formula	system	theory	remark	relative energy (on-surface nitrogen taken as zero) [eV]
atomic nitrogen incorporated interstitially just below the Al-terminated (100) facet of RuAl	least strongly bound atom of the N adlayer (9.8 nm⁻², 7 per cell), lowest-energy site at a depth of up to 2.15 Å, other adatoms remaining on the surface	BEEF-vdW on rescaled rev-vdW-DF2 geometries	the same calculation in rev-vdW-DF2 missed its lab check on pure metals	1.43
subsurface interstitial N under the Si-terminated tetragonal MoSi2(112) surface	the most weakly bound atom of an adsorbed layer of 4.8 N atoms/nm² (4 per cell), with the others left on the surface, most stable site 2.15 to 4.3 Å deep	RPBE on rescaled rev-vdW-DF2 geometries	the same calculation in rev-vdW-DF2 missed its lab check on pure metals	2.83
interstitial N atom beneath the Ir(111) surface	weakest-bound of 6 N_ads per cell (10.3 nm⁻²) taken to its lowest-energy site with depth between 2.15 and 4.3 Å, the rest remaining N_ads	BEEF-vdW on rescaled rev-vdW-DF2 geometries	the same calculation in rev-vdW-DF2 missed its lab check on pure metals; reference state: metastable, as a structure with two adatoms bonded lies lower	1.60
N absorbed interstitially just under the Si-terminated (111) surface of TiSi2 (C54)	axes a < b < c, the most weakly bound atom of an adsorbed layer of 4.4 N atoms/nm² (3 per cell), with the others left on the surface, most stable site up to 2.15 Å deep	r2SCAN+rVV10 on rescaled rev-vdW-DF2 geometries	the same calculation in rev-vdW-DF2 missed its lab check on pure metals; the clean surface is partly reconstructed	1.12